First-principles data

| crystal | system | theory | remark | result |
|---|---|---|---|---|
| amorphous HfO2 with 6.7 OH/nm² | reaction C4H9S* + H* → BuSH at a full inhibitor layer of butanethiol (bound by BuSH + OH* → C4H9S* + H2O; 3.3 per nm²), 1.19 nm² periodic slab model | transition-state theory on HSE06-D3(BJ)//r2SCAN+rVV10 | r2SCAN+rVV10 missed its lab check on layers' densities and losses; one patch of a glass that a learned potential made | activation energy of the forward reaction from the local Arrhenius slope at 250 °C 0.96 eV; log10 of the forward reaction rate constant in s⁻¹, T = 250 °C 3.4; base-10 logarithm of the reverse rate coefficient in s⁻¹ at 250 °C 12.6; EA (Arrhenius) for volatile product desorption at 250 °C 1.45 eV; log10 of the first-order rate constant for desorption of the gaseous product in s⁻¹ at 250 °C 3.7 |
| amorphous SiO2 with 4.1 OH/nm² | reaction C6H12BO3* + H* → C6H13BO3 at a full inhibitor layer of pinacolborane (bound by HBpin + H* → BC6H12O2* + H2; 2.8 per nm²), 1.45 nm² periodic slab model | transition-state theory on rev-vdW-DF2//r2SCAN+rVV10 | r2SCAN+rVV10 missed its lab check on layers' densities and losses; one patch of a glass that a learned potential made; the reference surface relaxed to a lower form; the slab has a lower form | activation energy of the forward reaction from the local Arrhenius slope at 250 °C 1.56 eV; log10 of the forward reaction rate constant in s⁻¹, T = 250 °C -2.6; base-10 logarithm of the reverse rate coefficient in s⁻¹ at 250 °C 8.7; EA (Arrhenius) for volatile product desorption at 250 °C 0.53 eV; log10 of the first-order rate constant for desorption of the gaseous product in s⁻¹ at 250 °C 12.0 |
| amorphous Al2O3 with 7.2 OH/nm² | reaction C6H15OSi* + H* → C6H16OSi at a full inhibitor layer of butyl(dimethylamino)dimethylsilane (bound by SiMe2(nBu)(NMe2) + H* → SiC6H15* + C2H7N; 2.7 per nm²), 1.11 nm² periodic slab model | transition-state theory on r2SCAN+rVV10 | this method missed its lab check on layers' densities and losses; one patch of a glass that a learned potential made; the slab has a lower form | activation energy of the forward reaction from the local Arrhenius slope at 250 °C 0.34 eV; log10 of the forward Arrhenius prefactor in s⁻¹ at 250 °C 12.9; log10 of the forward reaction rate constant in s⁻¹, T = 250 °C 9.6; base-10 logarithm of the reverse rate coefficient in s⁻¹ at 250 °C 12.3; EA (Arrhenius) for volatile product desorption at 250 °C 1.11 eV; log10(A_des / s⁻¹) for the gaseous product at 250 °C 19.4 |
| amorphous Si3N4 surface with 4.3 NH2 nm⁻² and 4.3 NH nm⁻² | reaction C5H9O2* + H* → tBuCOOH at a full inhibitor layer of pivalic acid (bound by tBuCOOH + NH2* → C5H9O2* + NH3; 3.4 per nm²), 1.16 nm² periodic slab model | transition-state theory on rev-vdW-DF2//r2SCAN+rVV10 | r2SCAN+rVV10 missed its lab check on layers' densities and losses; a higher saddle may lie on the way; its edge-sharing tetrahedra may be unusually reactive; one patch of a glass that a learned potential made; the slab has a lower form | activation energy of the forward reaction from the local Arrhenius slope at 250 °C 2.90 eV; log10 of the forward reaction rate constant in s⁻¹, T = 250 °C -14.5; base-10 logarithm of the reverse rate coefficient in s⁻¹ at 250 °C 1.3 |